Al8Se7S (Cm), Si substituting for Al (site 8 of 8), 1 in 16 by PBE+D3(BJ) -> energy of substitution 1.72 eV
monoclinic ordered MgS₀.₂₅Se₀.₂₅Te₀.₅ (Pm), Bi-on-Se substitution, 1 out of 4 by PBE+D3(BJ) (remark: doubtful: it includes the strain energy of another functional's geometry) -> energy of substitution 3.40 eV